r2SCAN+rVV10 gives a surface Ge atom (bonded to O, 2 Si and Ge; 3.0 Å below the adsorbate-free surface's top heavy atom) beside intact adsorbed RuO4 on Si0.5Ge0.5(100) with every Si–Ge dimer saturated by OH (on Si) and H (on Ge), adjacent dimers in a row oppositely oriented (coverage 0.82 per nm²) (remark: one random arrangement of the alloy; at best metastable, as a reacted form is lower; a bond of the surface opens) a bond length Ge-O of 2.01 Å, a shortest bond length Ge-Si of 2.40 Å, a longest bond length Ge-Si of 2.41 Å and a bond length Ge-Ge of 2.43 Å.